First-principles data

α-cristobalite SiO2(101) surface with 4.9 single silanol groups per nm², band of the O-H stretch of OH bonded to Si (one mode per cell) at the reacting site after the step Ta-O-H* + HfCl4 → Ta-O-HfCl3* + HCl (earlier: TaCl5 binds at O-H and loses Cl as HCl, then H2O replaces the grafted group's Cl with OH, releasing HCl (four times)), 1.6 nm² surface cell | rev-vdW-DF2 (remark: not checked against measurements; the product may have lower forms) | out-of-plane IR intensity per cell 2.8 km/mol